DFT results

Cu5Ag3 (P4/mmm) | r²SCAN | V/N: 13.7 Å³ per atom